{"compound": "O vacancy in amorphous In–Ga–Zn–O with a cation ratio In:Ga:Zn of 3:1:2", "system": "168-atom sample no. 6", "method": "r2SCAN + transition-state theory", "remark": "a learned potential made the glass; not checked against measurements; corrected for the glass's own relaxation; a lower path may be missing", "log10 of the defect diffusivity in cm²/s, charge +2, 100 °C": -18.9, "log10 of the defect diffusivity in cm²/s, charge +2, 200 °C": -15.0, "log10 of the defect diffusivity in cm²/s, charge +2, 300 °C": -12.5, "log10 of the defect diffusivity in cm²/s, charge +2, 400 °C": -10.7}